DFT results

| Formula | Symmetry | System | Functional | Remark | Result |
|---|---|---|---|---|---|
| tetragonal IrCoPt | #107 | substitutional gold on the iridium site, 1 of 18 replaced | SOGGA | - | DOS within ~0.4 eV of E_F 1.261 states/eV per atom; degree of spin polarisation around E_F -2.07 %; maximum atom-resolved spin moment 1.735 Bohr magnetons |
| tetragonal Hf₂Ni₂AlSb(010) surface | #122 | 10.5 Å thick film | EV93 | - | computed E_g 0.00 eV |
| cubic Y₆In₂O | #225 | neutral yttrium vacancy, simulation box of 36 atoms | PBEsol | - | DOS within ~0.4 eV of E_F 0.842 states/eV per atom |
| tetragonal YMnPdSi₂ | #119 | - | optPBE-vdW | - | DOS within ~0.2 eV of E_F 0.606 states/eV per atom |
| MgHgZn2Se2S2 | Cm | - | HSE06 | - | crystal density 5.061 g/cm^3; mean nearest-neighbor separation 2.438 Å; cell length a 15.09 Å; b lattice parameter 4.050 Å; lattice parameter c 7.001 Å; lattice angle β of the conventional cell 117.6 degrees |
| LaIr₂Al₂ | - | film, in (100) orientation,, thickness t ≈ 8 Å (ordered-cell indices), Cd substitution at the outermost Al sites | HSE06 | - | computed E_g 0.00 eV |
| tetragonal LaHf₂Pd₉ | #123 | substitutional gold on the palladium site (site 1 of 4), 1 of 18 replaced | r2SCAN | - | cell length a 4.083 Å; lattice parameter c 12.08 Å; mean dopant-site bond length (CN = 12) 2.963 Å; change in average atomic volume 0.799 % |
| trigonal HfZrSbAs | #164 | - | PBEsol | - | lowest optical phonon frequency at Γ (imaginary shown as negative) 84.70 cm-1 |
| orthorhombic Ti₂WMoS₈ | #44 | - | optPBE-vdW | doubtful: the average over energy may be far from the value at the Fermi level itself, and can even change the other way | DOS within ~0.4 eV of E_F 0.294 states/eV per atom |
| tetragonal In₂GeSTe₂(110) surface | #107 | 11.8 Å thick film | HSE06 | - | computed E_g 0.00 eV |
| tetragonal Cu₂NiAsS₄(100) surface | #121 | 5.2 Å thick film | vdW-DF-C09 | - | computed E_g 0.00 eV |
| rock-salt PbSe | - | substitutional silicon on the lead site, x_Si = 12.5% | r2SCAN+rVV10 | - | cell length a 6.116 Å; mean dopant-site bond length (CN = 6) 2.972 Å; change in average atomic volume -1.538 % |